Simulation summary

Formula  System  Method  Remark  Result
H interstitial near the interface between Al2O3 and In-terminated InAs(001)  2.0 Å into the InAs from interface 2, the lower cation-terminated (001) face of InAs against Al2O3, bonded to 1 As at charge +1, bonded to 1 In at charge -1  DFT-r2SCAN  one site in one model; one charge is only metastable; includes a wider rearrangement of the stack; not converged with the cell's size; the same calculation in HSE06 missed its lab check  transition level above valence band of InAs (+1/0) 1.40 eV; transition level above valence band of InAs (+1/-1) 0.93 eV
H interstitial near the interface between HfO2 and In-terminated InAs(001)  6.2 Å into the InAs from interface 1, the upper cation-terminated (001) face of InAs against HfO2, bonded to 1 As at charge +1, bonded to 1 In at charge -1  TASK  one site in one model; one charge is only metastable; its depth differs with its charge; the same calculation in HSE06 missed its lab check  transition level above valence band of InAs (+1/-1) 0.77 eV